First-principles data

crystal & case & functional & R(H-F) in the transition-state geometry, new bond [Å] & R(W-O) in the transition-state geometry, new bond [Å] & R(O-H) in the transition-state geometry, bond broken [Å] & R(W-F) in the transition-state geometry, bond broken [Å] & lower bound on the size of the imaginary frequency along the reaction coordinate at the TS [cm-1] \\
\hline
SiO$_2$(10-10) α-quartz surface bearing 7.6 vicinal silanols/nm² & reaction O-H* + WF6 → O-WF5* + HF (first ligand exchange), cell cross-section 1.31 nm² parallel to the surface & r²SCAN+rVV10 & 1.24 & 1.95 & 1.11 & 2.06 & 180 \\